Relaxed structures from a DFT study of interstitial Ru at the 90° Shockley partial in Si (Fd-3m)

They can include metastable forms and reference structures, such as a clean host or a free molecule. Learned potentials proposed many of the starting structures, and made any amorphous part.

The defect in the dipole's cell (RuSi576, charge +2), relaxed in r2SCAN:
577
Lattice="18.8602 -18.9094 0.0129 21.0645 18.9094 -0.0214 0 0 15.3992" pbc="T T T"
Si 19.619 -16.154 0.026
Si 21.813 -15.351 0.028
Si 15.066 -12.995 0.011
Si 21.727 -12.993 0.019
Si 17.288 -12.202 0.018
Si 23.915 -12.164 0.018
Si 10.549 -9.851 0.007
Si 17.263 -9.836 0.016
Si 23.895 -9.822 0.015
Si 19.49 -9.052 0.017
Si 19.527 -6.691 0.02
Si 26.129 -6.702 0.007
Si 8.261 -5.88 0.008
Si 15.078 -5.896 0.011
Si 21.757 -5.901 0.019
Si 28.344 -5.943 0.024
Si 28.389 -3.601 0.024
Si 8.188 -3.507 0
Si 15.179 -3.53 0.013
Si 21.866 -3.541 0.024
Si 3.677 -2.755 0.021
Si 17.457 -2.758 0.019
Si 24.102 -2.748 0.017
Si 17.759 -0.41 0.034
Si 1.047 0.393 0.037
Si 20.006 0.391 0.03
Si 20.259 2.742 0.016
Si 7.332 2.791 0.007
Si 13.739 2.889 0.021
Si 22.504 3.543 0.016
Si 29.31 3.469 0.001
Si 36.215 3.549 0.002
Si 15.949 3.597 0.012
Si 16.012 5.93 0.01
Si 22.613 5.902 0.007
Si 29.351 5.859 -0.005
Si 18.223 6.7 0.002
Si 24.852 6.687 0.006
Si 18.251 9.044 -0.006
Si 11.639 9.061 -0.005
Si 24.89 9.053 0
Si 13.856 9.791 0.008
Si 20.454 9.846 -0.004
Si 27.122 9.844 0.002
Si 13.849 12.114 0.017
Si 20.425 12.201 -0.011
Si 27.103 12.216 -0.005
Si 22.631 12.997 -0.008
Si 22.535 15.355 -0.011
Si 30.603 -2.887 0.111
Si 3.326 -0.4 0.092
Si 7.625 0.429 0.078
Si 13.349 0.607 0.27
Si 31.166 -0.634 0.496
Si 11.134 0.614 1.259
Si 33.357 -0.673 1.492
Si 11.724 -3.424 1.809
Si 10.573 2.864 1.764
Si 18.407 -12.995 1.943
Si 25.018 -12.957 1.928
Si 13.89 -12.254 1.932
Si 20.62 -12.201 1.943
Si 13.893 -9.86 1.93
Si 20.596 -9.843 1.94
Si 27.184 -9.818 1.913
Si 16.134 -9.062 1.942
Si 29.4 -9.092 1.934
Si 9.43 -9.036 1.936
Si 22.808 -9.04 1.942
Si 29.403 -6.769 1.94
Si 16.175 -6.685 1.947
Si 22.846 -6.688 1.943
Si 9.438 -6.632 1.929
Si 18.425 -5.907 1.947
Si 25.065 -5.901 1.935
Si 11.691 -5.822 1.871
Si 4.833 -3.532 1.947
Si 25.163 -3.549 1.943
Si 33.786 -2.943 1.863
Si 14.063 -2.704 1.915
Si 27.635 -0.427 1.909
Si 23.394 0.39 1.927
Si 37.644 0.391 1.932
Si 16.964 2.75 1.942
Si 23.619 2.745 1.929
Si 4.067 2.761 1.939
Si 32.698 3.41 1.875
Si 19.19 3.542 1.939
Si 25.898 3.508 1.913
Si 6.219 3.609 1.91
Si 12.707 3.725 1.926
Si 32.711 5.821 1.896
Si 19.294 5.896 1.929
Si 25.978 5.883 1.918
Si 12.73 6.032 1.933
Si 14.947 6.727 1.935
Si 21.516 6.697 1.929
Si 28.231 6.664 1.928
Si 8.337 6.769 1.868
Si 14.955 9.052 1.939
Si 21.555 9.056 1.923
Si 28.26 9.054 1.922
Si 17.157 9.826 1.918
Si 23.777 9.85 1.922
Si 17.13 12.165 1.902
Si 23.757 12.214 1.919
Si 19.313 12.982 1.916
Si 25.979 13.012 1.923
Si 19.213 15.335 1.902
Si 21.398 16.142 1.916
Si 21.043 18.493 1.946
Si 16.284 -16.16 1.953
Si 18.5 -15.353 1.957
Si 31.619 -6.081 1.976
Si 31.635 -3.777 1.987
Si 18.538 -3.542 1.955
Si 27.385 -2.774 1.953
Si 7.058 -2.704 1.957
Si 20.797 -2.749 1.951
Si 14.531 -0.376 2.017
Si 21.098 -0.401 1.952
Si 4.467 0.415 2.004
Si 16.75 0.396 1.972
Si 30.362 2.696 1.971
Si 6.783 -0.34 2.111
Si 29.832 0.383 2.082
Si 11.233 -0.343 3.467
Si 34.115 0.302 3.505
Si 9.463 3.681 3.698
Si 12.775 -9.031 3.846
Si 26.107 -9.039 3.846
Si 12.796 -6.63 3.827
Si 34.841 -3.662 3.822
Si 10.662 -2.649 3.756
Si 36.487 -0.442 3.834
Si 1.087 0.405 3.848
Si 33.895 2.663 3.777
Si 13.681 2.779 3.832
Si 22.624 5.907 3.849
Si 9.444 6.005 3.767
Si 31.592 6.64 3.832
Si 24.867 6.694 3.842
Si 18.239 9.028 3.844
Si 24.907 9.068 3.842
Si 20.445 9.833 3.847
Si 27.146 9.869 3.847
Si 20.418 12.188 3.84
Si 27.147 12.259 3.843
Si 16.033 12.913 3.836
Si 22.623 12.983 3.842
Si 22.52 15.339 3.838
Si 18.114 16.133 3.834
Si 19.638 -16.146 3.873
Si 21.828 -15.337 3.875
Si 15.03 -13.036 3.86
Si 21.733 -12.984 3.867
Si 17.267 -12.232 3.865
Si 23.929 -12.181 3.863
Si 10.548 -9.863 3.859
Si 17.253 -9.86 3.863
Si 23.904 -9.832 3.862
Si 19.485 -9.065 3.864
Si 19.532 -6.701 3.866
Si 26.133 -6.7 3.86
Si 28.35 -5.959 3.866
Si 15.059 -5.872 3.868
Si 21.763 -5.898 3.867
Si 8.324 -5.8 3.862
Si 28.412 -3.621 3.87
Si 15.135 -3.495 3.876
Si 21.886 -3.541 3.871
Si 8.312 -3.386 3.854
Si 30.628 -2.909 3.926
Si 3.655 -2.765 3.863
Si 17.43 -2.746 3.875
Si 24.126 -2.741 3.874
Si 30.817 -0.589 3.948
Si 3.323 -0.408 3.873
Si 17.73 -0.397 3.93
Si 24.433 -0.394 3.892
Si 13.431 0.422 3.908
Si 20.002 0.394 3.883
Si 26.713 0.391 3.897
Si 20.27 2.746 3.861
Si 26.974 2.742 3.874
Si 7.288 2.892 3.86
Si 15.899 3.546 3.861
Si 22.518 3.544 3.851
Si 29.267 3.503 3.907
Si 36.168 3.498 3.862
Si 15.991 5.897 3.86
Si 29.333 5.879 3.876
Si 18.206 6.679 3.852
Si 11.638 6.767 3.854
Si 11.636 9.087 3.859
Si 13.858 9.798 3.873
Si 13.849 12.119 3.895
Si 7.698 0.603 4.125
Ru 32.158 0.956 4.894
Si 9.903 0.605 5.126
Si 10.439 2.849 5.631
Si 11.714 -3.434 5.741
Si 37.671 0.387 5.718
Si 8.355 6.751 5.716
Si 21.088 18.502 5.742
Si 16.284 -16.165 5.799
Si 18.5 -15.356 5.794
Si 18.406 -12.996 5.791
Si 25.02 -12.941 5.8
Si 13.902 -12.247 5.784
Si 20.621 -12.2 5.791
Si 13.894 -9.855 5.77
Si 20.597 -9.841 5.79
Si 27.197 -9.823 5.763
Si 16.137 -9.067 5.784
Si 29.403 -9.059 5.792
Si 9.426 -9.043 5.784
Si 22.811 -9.038 5.785
Si 16.178 -6.693 5.781
Si 22.853 -6.683 5.79
Si 29.409 -6.732 5.803
Si 9.436 -6.641 5.783
Si 31.62 -6.009 5.833
Si 18.427 -5.914 5.786
Si 25.076 -5.891 5.786
Si 11.684 -5.831 5.764
Si 18.541 -3.553 5.785
Si 4.819 -3.549 5.778
Si 25.192 -3.536 5.795
Si 33.786 -2.89 5.766
Si 20.795 -2.753 5.787
Si 27.435 -2.774 5.813
Si 7.029 -2.707 5.771
Si 14.023 -2.698 5.822
Si 33.557 -0.568 5.776
Si 21.077 -0.403 5.795
Si 27.89 -0.442 5.799
Si 4.313 0.41 5.822
Si 23.319 0.408 5.783
Si 16.952 2.743 5.788
Si 30.428 2.688 5.838
Si 4.074 2.774 5.785
Si 23.593 2.759 5.787
Si 32.772 3.419 5.829
Si 19.186 3.534 5.781
Si 25.859 3.547 5.789
Si 6.232 3.632 5.803
Si 12.653 3.578 5.758
Si 32.727 5.829 5.756
Si 12.699 5.923 5.764
Si 19.293 5.892 5.777
Si 25.961 5.91 5.78
Si 14.913 6.684 5.784
Si 21.519 6.688 5.774
Si 28.215 6.678 5.798
Si 14.938 9.022 5.795
Si 21.555 9.047 5.77
Si 28.253 9.062 5.781
Si 17.147 9.801 5.771
Si 23.778 9.837 5.769
Si 17.13 12.141 5.761
Si 23.753 12.201 5.764
Si 19.312 12.975 5.764
Si 25.972 12.997 5.766
Si 19.222 15.331 5.76
Si 21.406 16.142 5.763
Si 31.621 -3.682 5.881
Si 6.522 -0.374 5.885
Si 16.593 0.401 5.852
Si 14.268 -0.337 5.952
Si 30.247 0.325 6.278
Si 9.811 -0.374 7.313
Si 10.412 -2.681 7.598
Si 34.554 0.371 7.633
Si 9.46 3.675 7.59
Si 9.437 5.998 7.644
Si 19.632 -16.151 7.719
Si 21.823 -15.347 7.72
Si 15.06 -12.998 7.715
Si 21.732 -12.989 7.716
Si 17.285 -12.202 7.717
Si 23.919 -12.16 7.715
Si 10.546 -9.865 7.706
Si 17.26 -9.838 7.714
Si 23.899 -9.818 7.713
Si 12.781 -9.056 7.697
Si 19.489 -9.052 7.714
Si 26.107 -9.039 7.689
Si 12.816 -6.668 7.674
Si 19.526 -6.692 7.715
Si 26.134 -6.699 7.71
Si 8.261 -5.88 7.707
Si 15.073 -5.9 7.708
Si 21.757 -5.901 7.713
Si 28.347 -5.948 7.732
Si 34.847 -3.674 7.696
Si 8.188 -3.507 7.698
Si 15.175 -3.533 7.708
Si 21.868 -3.544 7.713
Si 3.682 -2.755 7.717
Si 17.451 -2.761 7.71
Si 24.106 -2.748 7.71
Si 17.747 -0.412 7.718
Si 24.39 -0.402 7.69
Si 36.755 -0.436 7.696
Si 1.076 0.396 7.726
Si 19.988 0.394 7.702
Si 26.666 0.38 7.662
Si 20.257 2.744 7.71
Si 26.965 2.727 7.705
Si 34.012 2.692 7.724
Si 7.334 2.791 7.704
Si 13.739 2.89 7.72
Si 22.502 3.546 7.712
Si 15.95 3.596 7.71
Si 36.221 3.551 7.714
Si 16.013 5.93 7.709
Si 22.612 5.904 7.705
Si 29.341 5.851 7.718
Si 31.591 6.635 7.695
Si 11.642 6.738 7.683
Si 18.224 6.7 7.702
Si 24.852 6.688 7.709
Si 18.251 9.046 7.7
Si 11.642 9.062 7.689
Si 24.889 9.053 7.701
Si 13.851 9.813 7.719
Si 20.456 9.843 7.695
Si 27.123 9.837 7.708
Si 13.838 12.145 7.749
Si 20.428 12.198 7.691
Si 27.104 12.211 7.697
Si 16.039 12.905 7.687
Si 22.634 12.994 7.691
Si 22.54 15.352 7.689
Si 18.131 16.113 7.695
Si 28.405 -3.607 7.761
Si 30.61 -2.889 7.848
Si 3.344 -0.397 7.779
Si 7.626 0.429 7.774
Si 29.267 3.458 7.79
Si 13.349 0.607 7.968
Si 31.027 -0.631 8.367
Si 11.133 0.614 8.96
Si 33.286 -0.608 9.309
Si 11.724 -3.424 9.508
Si 10.572 2.865 9.463
Si 16.324 -16.148 9.647
Si 18.524 -15.342 9.646
Si 18.417 -12.987 9.639
Si 25.018 -12.959 9.626
Si 13.89 -12.254 9.638
Si 20.626 -12.197 9.639
Si 13.891 -9.861 9.629
Si 20.596 -9.841 9.637
Si 27.185 -9.821 9.611
Si 16.133 -9.063 9.641
Si 29.405 -9.105 9.629
Si 9.429 -9.04 9.636
Si 22.806 -9.043 9.639
Si 29.407 -6.786 9.641
Si 16.171 -6.687 9.644
Si 22.837 -6.693 9.639
Si 9.438 -6.634 9.626
Si 18.42 -5.909 9.641
Si 25.052 -5.911 9.634
Si 11.691 -5.824 9.569
Si 25.142 -3.56 9.641
Si 4.837 -3.531 9.645
Si 18.528 -3.546 9.646
Si 33.744 -2.892 9.6
Si 20.781 -2.754 9.638
Si 14.063 -2.705 9.613
Si 21.03 -0.401 9.637
Si 27.561 -0.424 9.646
Si 23.287 0.402 9.613
Si 37.736 0.406 9.627
Si 16.964 2.746 9.639
Si 23.596 2.749 9.637
Si 4.068 2.762 9.635
Si 32.716 3.387 9.629
Si 19.189 3.538 9.637
Si 6.22 3.608 9.607
Si 12.707 3.725 9.625
Si 32.713 5.802 9.612
Si 19.295 5.892 9.628
Si 25.97 5.889 9.632
Si 12.73 6.032 9.631
Si 14.947 6.726 9.633
Si 21.516 6.696 9.629
Si 8.337 6.766 9.564
Si 28.262 9.043 9.632
Si 14.956 9.053 9.639
Si 21.556 9.055 9.623
Si 17.158 9.827 9.627
Si 23.777 9.85 9.623
Si 17.133 12.167 9.624
Si 23.759 12.213 9.619
Si 19.32 12.975 9.619
Si 25.98 13.014 9.621
Si 19.231 15.325 9.618
Si 21.41 16.14 9.616
Si 21.099 18.497 9.63
Si 31.601 -6.029 9.71
Si 27.355 -2.785 9.671
Si 7.06 -2.703 9.655
Si 14.531 -0.376 9.714
Si 4.474 0.416 9.7
Si 16.752 0.393 9.667
Si 30.371 2.628 9.725
Si 25.877 3.519 9.652
Si 28.231 6.645 9.661
Si 31.586 -3.707 9.781
Si 6.787 -0.338 9.808
Si 29.756 0.327 10.052
Si 11.234 -0.342 11.169
Si 34.256 0.34 11.304
Si 9.46 3.68 11.398
Si 26.087 -9.073 11.543
Si 12.777 -9.028 11.546
Si 12.796 -6.629 11.525
Si 34.824 -3.614 11.549
Si 10.664 -2.649 11.457
Si 36.568 -0.425 11.47
Si 1.112 0.408 11.549
Si 26.493 0.374 11.541
Si 33.985 2.701 11.51
Si 13.681 2.778 11.532
Si 36.207 3.534 11.536
Si 9.443 6.005 11.467
Si 31.6 6.642 11.543
Si 18.244 9.019 11.545
Si 24.905 9.073 11.546
Si 20.447 9.829 11.549
Si 27.144 9.873 11.549
Si 20.424 12.184 11.543
Si 27.147 12.263 11.542
Si 16.024 12.948 11.542
Si 22.626 12.983 11.542
Si 22.531 15.339 11.537
Si 18.115 16.14 11.526
Si 19.644 -16.146 11.571
Si 21.829 -15.341 11.573
Si 15.061 -13.009 11.556
Si 21.729 -12.991 11.565
Si 17.285 -12.212 11.562
Si 23.922 -12.195 11.561
Si 10.547 -9.864 11.556
Si 23.887 -9.852 11.56
Si 17.262 -9.848 11.561
Si 19.488 -9.061 11.562
Si 19.524 -6.701 11.563
Si 26.093 -6.746 11.557
Si 28.307 -6.046 11.557
Si 15.06 -5.871 11.567
Si 21.749 -5.907 11.563
Si 8.325 -5.799 11.561
Si 28.328 -3.739 11.571
Si 21.852 -3.552 11.563
Si 15.135 -3.495 11.575
Si 8.313 -3.384 11.554
Si 3.662 -2.764 11.562
Si 24.076 -2.76 11.562
Si 17.431 -2.747 11.574
Si 3.339 -0.405 11.574
Si 17.72 -0.398 11.634
Si 24.281 -0.405 11.56
Si 13.434 0.421 11.609
Si 19.985 0.394 11.594
Si 20.261 2.745 11.564
Si 26.969 2.704 11.59
Si 7.284 2.892 11.561
Si 15.9 3.541 11.56
Si 22.505 3.547 11.56
Si 29.349 5.831 11.601
Si 15.992 5.89 11.556
Si 22.619 5.909 11.552
Si 18.207 6.672 11.552
Si 24.86 6.7 11.552
Si 11.638 6.764 11.554
Si 11.638 9.083 11.56
Si 13.858 9.799 11.57
Si 13.852 12.12 11.595
Si 30.463 -2.881 11.705
Si 29.305 3.431 11.665
Si 7.692 0.602 11.828
Si 29.886 -0.638 12.225
Si 9.899 0.604 12.828
Si 27.694 -0.616 13.269
Si 33.432 -0.439 13.321
Si 10.437 2.849 13.331
Si 11.716 -3.433 13.442
Si 33.711 -2.803 13.449
Si 37.699 0.395 13.392
Si 8.35 6.744 13.418
Si 17.133 12.14 13.446
Si 19.229 15.335 13.447
Si 21.1 18.505 13.434
Si 16.295 -16.157 13.485
Si 18.502 -15.356 13.493
Si 18.408 -12.997 13.491
Si 25.015 -12.946 13.501
Si 13.938 -12.201 13.479
Si 20.617 -12.208 13.492
Si 20.586 -9.853 13.491
Si 13.916 -9.826 13.469
Si 27.19 -9.832 13.464
Si 22.794 -9.062 13.485
Si 29.397 -9.073 13.494
Si 9.427 -9.038 13.481
Si 16.153 -9.047 13.484
Si 29.4 -6.752 13.501
Si 16.186 -6.68 13.483
Si 22.819 -6.715 13.49
Si 9.437 -6.638 13.482
Si 31.608 -6.024 13.523
Si 18.432 -5.907 13.488
Si 25.029 -5.946 13.483
Si 11.686 -5.829 13.464
Si 25.09 -3.611 13.49
Si 4.819 -3.546 13.479
Si 18.541 -3.549 13.49
Si 27.296 -2.9 13.475
Si 20.791 -2.753 13.493
Si 7.029 -2.706 13.473
Si 14.027 -2.698 13.525
Si 21.062 -0.403 13.51
Si 4.305 0.408 13.532
Si 23.294 0.407 13.502
Si 16.951 2.742 13.491
Si 4.066 2.772 13.49
Si 23.589 2.756 13.489
Si 19.184 3.53 13.487
Si 25.857 3.54 13.487
Si 32.851 3.518 13.461
Si 6.226 3.628 13.507
Si 12.651 3.577 13.459
Si 12.697 5.923 13.466
Si 19.293 5.888 13.479
Si 25.963 5.905 13.479
Si 32.782 5.89 13.459
Si 14.914 6.675 13.479
Si 21.516 6.687 13.479
Si 28.216 6.683 13.49
Si 14.943 9.01 13.484
Si 21.555 9.047 13.473
Si 28.254 9.066 13.475
Si 17.148 9.799 13.463
Si 23.776 9.841 13.472
Si 23.753 12.204 13.466
Si 19.313 12.978 13.46
Si 25.971 13.001 13.466
Si 21.411 16.145 13.457
Si 31.593 -3.703 13.559
Si 6.518 -0.374 13.593
Si 16.599 0.4 13.563
Si 30.628 2.692 13.559
Si 14.273 -0.337 13.657
Si 31.264 0.387 13.769
Si 9.81 -0.374 15.015
Si 34.538 0.377 15.193
Si 34.84 -3.665 15.328
Si 10.412 -2.681 15.299
Si 36.73 -0.424 15.344
Si 26.768 0.347 15.275
Si 9.458 3.674 15.292
Si 9.435 5.997 15.346
Si 12.787 -9.048 15.396
Si 26.104 -9.041 15.39
Si 12.82 -6.663 15.377
Si 24.457 -0.405 15.364
Si 27.011 2.709 15.367
Si 34.008 2.702 15.379
Si 11.639 6.738 15.386
Si 31.601 6.66 15.376
Si 16.037 12.912 15.359
Si 18.122 16.123 15.366
